DD-PBE0 on HSE06 geometries gives Ca_Al in aluminum nitride (charge +1, spin 1, about Cs symmetry, nucleus: N with 3 Al at 1.91 to 1.94 Å and 1 Ca at 2.23 Å, with the most spin, mean of 2 alike) a ¹⁴N isotropic hyperfine coupling constant of 10.9 MHz, a ¹⁴N anisotropic hyperfine constant b (A∥ = a + 2b) of 17.8 MHz, a ¹⁴N nuclear quadrupole coupling constant of 5.22 MHz and a net unpaired spin inside the atomic Voronoi polyhedron of 0.752 electrons.